DFT results

Task: estimate the optB88-vdW result for S substituting for Cl in TiAsCl in P3m1 (under -1% of biaxial strain in the (0001) plane, 25% S).
Answer: calculated energy gap between occupied and unoccupied states 0.000 eV

Q: What does PET-OMat-S (machine-learned potential) give for a $\mathrm{V_{Ti}}^{0}$ center (site 1 of 2) in HfTi$_3$O$_8$ in Cmmm (24-atom cell, from the pure elements)?
A: The defect formation enthalpy ΔH$_f$ is 14.69 eV.